## Rh$_3$CuAl$_4$ (Pmmm, no. 47)
r2SCAN results
elastic constant (C11): 308 GPa
elastic constant (C12): 143 GPa
elastic constant (C13): 143 GPa
elastic constant (C22): 336 GPa
elastic constant (C23): 93.0 GPa
elastic constant (C33): 325 GPa

## BiGe$_4$Te$_5$ (Immm, no. 71)
r²SCAN+rVV10 results
mean Bader basin volume (Bi): 27.9 Å³
mean Bader basin volume (Ge): 20.7 Å³
mean Bader basin volume (Te): 33.0 Å³

## Li$_2$ZrTiRh$_2$Sn$_2$ (P-4m2, no. 115)
r2SCAN results
electron density of states mass: 2.1 m_e
effective density of conduction states at 300 K: 7.4e+19 per cm³
distance to the next conduction band: 0.00 eV
hole mass: 1.1 m_e
hole density of states mass: 2.1 m_e
effective density of valence states at 300 K: 7.5e+19 per cm³

## K$_3$CrBr$_6$ (P2$_1$/c, no. 14)
r²SCAN+U+rVV10 results
mean electron mass: 6.80 m_e

## Cs$_2$AmCl$_4$ (I4/mmm, no. 139)
r²SCAN+rVV10 results
other spins edge below the valence band top: 4.55 eV
other spins edge above the conduction band bottom: 0.17 eV

## Y$_6$Cu$_2$Al (Immm, no. 71)
r2SCAN results
states at the Fermi level: 0.76 per eV per atom

## germanium(II) iodide (GeI$_2$) (P6$_3$mc, no. 186)
r²SCAN+rVV10 results
electron density of states mass: 0.44 m_e
effective density of conduction states at 300 K: 7.4e+18 per cm³
distance to the next conduction band: 0.03 eV
hole mass: 1.6 m_e
hole density of states mass: 3.5 m_e
effective density of valence states at 300 K: 1.7e+20 per cm³

## Co$_2$IrPt$_3$ (Cmmm, no. 65)
r2SCAN results
resistivity times mean free path along worst axis: 11.4 ×10⁻¹⁶ Ω m²
spin polarisation of current: 16 %